r2SCAN on HSE06 geometries gives the complex formed by germanium replacing aluminum and carbon replacing oxygen in alpha-Al2O3 (charge 0, spin 1/2, about C1 symmetry, nucleus: Al with 5 O at 1.88 to 2.03 Å and 1 C at 1.91 Å, 1.91 Å from the atom with the most spin) a quadrupole coupling eQVzz/h of ²⁷Al of -13.1 MHz and a net spin on the atom (in its Voronoi cell) of 0.007 electrons.
DD-PBE0 on HSE06 geometries predicts that Si on Al's site next to Zr on Al's site in wurtzite AlN (P63mc) (charge 0, spin 1, about C1 symmetry, nucleus: Al with 4 N at 1.83 to 1.90 Å, 3.21 Å from the atom with the most spin) has a quadrupole coupling eQVzz/h of ²⁷Al of -4.07 MHz and a net spin on the atom (in its Voronoi cell) of 0.018 electrons.